a-Si<sub>3</sub>N<sub>4</sub> with mixed NH<sub>2</sub>/NH termination (restructured, 1.7 NH<sub>2</sub> groups/nm² exchanged for F), surface unit cell of 1.16 nm² by r²SCAN+rVV10 (remark: from a provisional projection; one patch of a glass that a learned potential made) → initial-state average ICOHP of the back bonds to N left unbroken, for surface Si that gains 1 added F neighbors -7.89 eV, bond-averaged ICOHP for intact back bonds from surface Si with 1 added F to neighboring N, after modification -8.20 eV
clean AlN(10-10) surface after uptake of 8.6 F atoms/nm², surface unit cell of 0.93 nm² by r²SCAN+rVV10 (remark: a rebuilt layer, which a real surface needn't reach; from a provisional projection) → initial-state average ICOHP of the back bonds to N left unbroken, for surface Al that gains 1 added F neighbors -5.99 eV, bond-averaged ICOHP for intact back bonds from surface Al with 1 added F to neighboring N, after modification -5.94 eV